compound  space group  theory  E_form [eV/atom]
In3PdIrNb3  No. 174  SevenNet-l3i5 (machine-learned potential)  -0.21